First-principles data

| formula | space group | case | functional | volume [A^3/atom] |
|---|---|---|---|---|
| Au₆LiAg | Cmmm | +1.5% [010] uniaxial strain | r2SCAN | 17.0 |
| CaLaAuCu | F4̄3m | - | PET-OMAD-S (machine-learned potential) | 23.5 |
| PbSiP₂ | I4̄2d | - | HSE06 | 22.4 |
| ReIr₅ | Cmmm | ε_biax = +3% in the (001) plane | OFR2 | 14.7 |